delafossite PtCoO2, Ca_Pt defect, x_Ca = 14.3% by DFT (PBEsol) -> N(E) within ~0.4 eV of E_F 0.234 states/eV per atom
Ca2Pd4Ga3Sb (space group P-4m2), Vac_Ga[0] defect (4-fold site), 30 atoms/cell by DFT (PBEsol) -> N(E) within ~0.4 eV of E_F 0.490 states/eV per atom
Zr3TaCr8 (space group Cm), Y_Zr defect (next to 12 Cr, 3 Ta and 1 Zr), on 1 of 9 sublattice sites by r2SCAN meta-GGA -> N(E) within ~0.4 eV of E_F 0.679 states/eV per atom
Zr2BiAs (space group P63/mmc) by optB88-vdW -> N(E) within ~0.4 eV of E_F 0.365 states/eV per atom
IrPtSi (space group F-43m), As substituting for Si, 1 in 8 by r2SCAN meta-GGA -> N(E) within ~0.4 eV of E_F 0.284 states/eV per atom
ScFe12 (space group Immm), Vac_Fe[0] defect (site 2 of 3), 26 atoms/cell by r2SCAN meta-GGA -> N(E) within ~0.4 eV of E_F 0.666 states/eV per atom, spin polarisation near the Fermi level -52.07 %, net spin magnetisation per cell 58.96 μ_B, highest spin moment of any atom 3.223 μ_B
Nb3TiC2Sn2 (space group P3m1), Ti_Nb[0] defect (site 3 of 3), 32 atoms/cell by r2SCAN+SOC -> N(E) within ~0.4 eV of E_F 0.507 states/eV per atom
Nb5Al (space group C2/m), Sn_Al defect, on 1 of 4 sublattice sites by r2SCAN+D3(BJ)+SOC -> N(E) within ~0.4 eV of E_F 0.846 states/eV per atom
Ti6FeCo3Zn2 (space group I4mm) by DFT (PBEsol) -> N(E) within ~0.4 eV of E_F 0.961 states/eV per atom, spin polarisation near the Fermi level 8.08 %, highest spin moment of any atom 0.757 μ_B
TiTaGe (space group P31m), neutral Ta vacancy, 27-atom cell by DFT (PBEsol) -> N(E) within ~0.4 eV of E_F 0.608 states/eV per atom
rocksalt cadmium selenide, Gd_Cd defect, on 1 of 16 sublattice sites by PBEsol+U+SOC -> N(E) within ~0.4 eV of E_F 0.068 states/eV per atom, net spin magnetisation per cell 6.962 μ_B, highest spin moment of any atom 6.839 μ_B, largest magnitude of the atomic orbital moment μ_L 0.007 μ_B
Ca8As5P (space group I-4), Si_As defect (site 1 of 2), on 1 of 10 sublattice sites by DFT-LDA -> N(E) within ~0.4 eV of E_F 0.506 states/eV per atom
Hf2Ta3Nb2C7 (space group I4mm), B_C defect (site 6 of 7), x_B = 14.3% by HISS -> N(E) within ~0.4 eV of E_F 0.224 states/eV per atom
Ti4NbW3Cu4 (space group I4mm) by DFT (PBEsol) -> N(E) within ~0.4 eV of E_F 0.659 states/eV per atom, G_H 72.49 GPa, Hill-averaged Young's modulus 192.5 GPa, highest zone-center phonon frequency of the computed cell 278.5 cm-1, ΔH_mix relative to TiWCu (P4/nmm) and TiNbCu (P4/nmm) 1.317 meV atom⁻¹, Hill-averaged Poisson ratio 0.328
Pt2B (space group P63/mmc), Co substituting for Pt, 1 in 16 by HSE06 hybrid DFT -> N(E) within ~0.4 eV of E_F 0.329 states/eV per atom, spin polarisation near the Fermi level -0.72 %, highest spin moment of any atom 2.599 μ_B
HfZr2C3 (space group I4/mmm), O substituting for C (next to 4 Hf and 2 Zr), 1 in 15 by DFT (PBEsol) -> N(E) within ~0.4 eV of E_F 0.174 states/eV per atom
MnCoP6 (space group C2/m), Vac_Mn[0] defect, 32 atoms/cell by HSE06 hybrid DFT -> N(E) within ~0.4 eV of E_F 0.149 states/eV per atom, spin polarisation near the Fermi level -24.30 %, net spin magnetisation per cell 8.412 μ_B, highest spin moment of any atom 3.285 μ_B
BaLaTe2 (space group R3m), Ca_Ba defect, on 1 of 7 sublattice sites by r2SCAN+SOC -> N(E) within ~0.4 eV of E_F 0.522 states/eV per atom
Nb2SnPb3 (space group Fdd2) by r2SCAN meta-GGA -> N(E) within ~0.4 eV of E_F 0.527 states/eV per atom, G_H 43.25 GPa, Hill-averaged Young's modulus 112.3 GPa, ΔH_mix relative to NbSn2 (Fddd) and NbPb2 (Fddd) 8.394 meV atom⁻¹, Hill-averaged Poisson ratio 0.298, v_L (polycrystal) 3.741 km/s
Ca2Au3Sn2 (space group C2/m) by HISS -> N(E) within ~0.4 eV of E_F 0.251 states/eV per atom
Y2CoNi3Ga4 (space group P-4m2), Vac_Ga[0] defect (site 1 of 3), 30 atoms/cell by HSE06 hybrid DFT -> N(E) within ~0.4 eV of E_F 0.402 states/eV per atom
TiFe3C (space group Pm-3m), W substituting for Ti, 1 in 8 by vdW-DF-cx -> N(E) within ~0.4 eV of E_F 0.639 states/eV per atom
TaRu2RhAl2 (space group P4mm) by GAM -> N(E) within ~0.4 eV of E_F 0.595 states/eV per atom
AuAl7 (space group Fm-3m), In substituting for Al (next to 12 Al), 1 in 56 by DFT (PBEsol) (remark: doubtful) -> N(E) within ~0.4 eV of E_F 0.383 states/eV per atom